DFT results

Task: estimate the DFT (r2SCAN) result for ordered SnS₀.₂₅Se₀.₂₅Te₀.₅ (Pm) (+0.8% biaxial strain parallel to (001)).
Answer: lattice parameter a 6.550 Å, length of lattice vector b 4.225 Å, c 8.875 Å, crystallographic density Dx 5.686 g/cm^3, mean distance to the closest neighbouring atom 2.775 Å and shortest bond length from Te to its first coordination sphere 2.965 Å

Task: estimate the DFT (PBEsol) result for a sheet of FeBrCl.
Answer: work function Φ 5.19 eV

Task: estimate the DFT (r2SCAN) result for TiWC₂ (Pmm2).
Answer: formation energy -0.17 eV/atom

Task: estimate the optB86b-vdW result for open-framework Si (Si24) (Cmcm).
Answer: calculated band-gap energy 0.52 eV
Experimentally, it has a band gap of 1.35 eV (Si24, quasi-direct).